Calculated properties

1. Sr2Mg3Au6 in #167: r²SCAN states at the Fermi level per eV per atom of its element (Sr 4d) 0.46, states at the Fermi level per eV per atom of its element (Au 5d) 0.041
2. Mg3PdPt in #63: r²SCAN states at the Fermi level per eV per atom of its element (Pd 4d) 0.16, states at the Fermi level per eV per atom of its element (Pt 5d) 0.20